Within r²SCAN, P diffusion along the Σ5 (210)[001] symmetric tilt grain boundary in bcc Mo (remark: this method missed its lab check; may depend on the cell's width) is found to have a segregation energy relative to the most stable site in bulk Mo (negative = favourable) of -2.46 eV.